Cu2InAlS2Se2 [C2]; DFT-HSE06; computed widest band gap in the vicinity of the Fermi level 1.788 eV; computed E_LUMO − E_HOMO 1.788 eV
ScAsSe [I4/mmm], neutral As-site vacancy (VAs), 30-atom supercell, elemental reference states; PET-OMat-S (machine-learned potential); ΔEf 0.61 eV
SrAg2GaSn [I4mm], neutral Ga-on-Ag antisite (GaAg), 25 atoms per supercell; r2SCAN+SOC; density of electronic states g(E) within roughly 0.4 eV on either side of the Fermi level 0.368 states/eV per atom
AlNbC2 [R-3m]; DFT-PBEsol; density of electronic states g(E) within roughly 0.2 eV on either side of the Fermi level 0.189 states/eV per atom; ⟨vF⟩ 6.736 10⁵ m/s